Computed values

[r2SCAN molecular dynamics] bare W(100), one impact of a neutral 15 eV He atom, incident along the normal, on a line that passes 0.93 Å from W at the top and 1.44 Å from W 1.5 Å below the top, slab at 0 K, depths below the host's highest atom, negative above it (remark: one trajectory, not a mean): projectile depth at 16.4 fs = -0.15 angstrom, projectile depth at 19.4 fs = 0.03 angstrom, projectile depth at 32.8 fs = 0.45 angstrom, projectile depth at 40.3 fs = -0.02 angstrom, projectile depth at 49.6 fs = -1.32 angstrom, projectile depth at 60.2 fs = -3.29 angstrom
[r2SCAN molecular dynamics] bare monoclinic HfO2(-111) slab, one impact of a neutral 50 eV Ne atom, incident along the normal, aimed at a point 0.1 Å from the highest Hf atom, on a line that passes 1.69 Å from O at the top and 0.10 Å from Hf 0.9 Å below the top, slab at 0 K, depths below the host's highest atom, negative above it (remark: the pseudopotentials make the closest collision's repulsion too high; one trajectory, not a mean): projectile depth at 19 fs = -0.70 angstrom, projectile depth at 22.8 fs = -1.34 angstrom, projectile depth at 26.5 fs = -1.98 angstrom, projectile depth at 30.2 fs = -2.62 angstrom
[r2SCAN molecular dynamics] clean (111)-oriented platinum surface, one impact of a neutral 4 eV Xe atom, incident at 45° from the normal, on a line that passes 1.63 Å from Pt at the top and 1.95 Å from Pt at the top, slab at 0 K, depths below the host's highest atom, negative above it (remark: one trajectory, not a mean): projectile depth at 1.3 fs = -4.42 angstrom, projectile depth at 27.2 fs = -3.97 angstrom, projectile depth at 53.7 fs = -3.50 angstrom, projectile depth at 80.1 fs = -3.04 angstrom, projectile depth at 107 fs = -2.58 angstrom, projectile depth at 135.9 fs = -2.17 angstrom
[r2SCAN molecular dynamics] bare Si(100), with buckled dimers (p(2×2)), one impact of a neutral 5 eV F atom, incident along the normal, on a line that passes 1.79 Å from Si at the top and 0.84 Å from Si 1.4 Å below the top, slab at 0 K, depths below the host's highest atom, negative above it (remark: one trajectory, not a mean): projectile depth at 39.1 fs = 0.30 angstrom, projectile depth at 48.7 fs = 0.80 angstrom, projectile depth at 71.9 fs = 1.62 angstrom, projectile depth at 105.4 fs = 1.83 angstrom, projectile depth at 171.1 fs = 1.98 angstrom, projectile depth at 243.1 fs = 2.75 angstrom
[r2SCAN molecular dynamics] bare Si0.5Ge0.5(100), with buckled dimers (p(2×2)), one impact of a neutral 25 eV Ar atom, incident along the normal, aimed at a point 0.1 Å from the highest atom, which is Ge, on a line that passes 0.09 Å from Ge at the top and 1.84 Å from Ge 1.7 Å below the top, slab at 0 K, depths below the host's highest atom, negative above it (remark: one trajectory, not a mean): projectile depth at 1.2 fs = -3.87 angstrom, projectile depth at 7.1 fs = -3.22 angstrom, projectile depth at 13.1 fs = -2.57 angstrom, projectile depth at 19.2 fs = -1.93 angstrom, projectile depth at 26.6 fs = -1.34 angstrom, projectile depth at 31.3 fs = -1.27 angstrom
[r2SCAN molecular dynamics] graphite(0001), one impact of a neutral 30 eV Ar atom, incident along the normal, on a line that passes 0.70 Å from C at the top and 0.72 Å from C at the top, slab at 0 K, depths below the host's highest atom, negative above it (remark: one trajectory, not a mean): projectile depth at 1.1 fs = -3.32 angstrom, projectile depth at 6.5 fs = -2.67 angstrom, projectile depth at 12 fs = -2.02 angstrom, projectile depth at 18.1 fs = -1.39 angstrom, projectile depth at 21.2 fs = -1.14 angstrom, projectile depth at 38.4 fs = -0.73 angstrom
[r2SCAN molecular dynamics] clean (111)-oriented copper surface, one impact of a neutral 25 eV H atom, incident along the normal, aimed at a point 0.1 Å from the highest Cu atom, on a line that passes 0.10 Å from Cu at the top and 1.36 Å from Cu 2.1 Å below the top, slab at 0 K, depths below the host's highest atom, negative above it (remark: the pseudopotentials make the closest collision's repulsion too high; one trajectory, not a mean; leaves out the loss to the electrons, which may be larger): projectile depth at 0.1 fs = -2.81 angstrom, projectile depth at 1 fs = -2.18 angstrom, projectile depth at 1.9 fs = -1.55 angstrom, projectile depth at 2.8 fs = -0.92 angstrom, projectile depth at 3.4 fs = -0.66 angstrom, projectile depth at 4.4 fs = -1.04 angstrom
[r2SCAN molecular dynamics] rearranged form of amorphous SiO2 with F, one impact of a neutral 35 eV Ar atom, incident along the normal, on a line that passes 0.56 Å from F 1.4 Å below the top and 0.92 Å from Si 2.3 Å below the top, slab at 0 K, depths below the host's highest atom, negative above it (remark: one trajectory, not a mean; a learned potential made the glass): projectile depth at 1 fs = -1.81 angstrom, projectile depth at 6 fs = -1.16 angstrom, projectile depth at 11 fs = -0.52 angstrom, projectile depth at 16.5 fs = 0.12 angstrom, projectile depth at 17.8 fs = 0.25 angstrom, projectile depth at 24.5 fs = 0.72 angstrom